[r2SCAN] La2Rh3PtAs4 [P-4m2]: magnetization M = 0.00 μ_B/atom
[r2SCAN] RbUOsO6 [Imma]: magnetization M = 0.00 μ_B/atom
[r2SCAN+rVV10] LiPdH2F8 [P-1]: magnetization M = 0.08 μ_B/atom
[r2SCAN] ordered Hf0.5Zr0.5Cr2 [F222]: magnetization M = 0.00 μ_B/atom
[r2SCAN] Sc3MgO [Cm]: magnetization M = 0.04 μ_B/atom
[r2SCAN+U] Na2NiPtO4 [P2/m]: magnetization M = 0.00 μ_B/atom
[r2SCAN] ScCo2NiB [P4/mmm]: magnetization M = 0.00 μ_B/atom
[r2SCAN] LiEu3(SO4)4 [Pm]: magnetization M = 0.28 μ_B/atom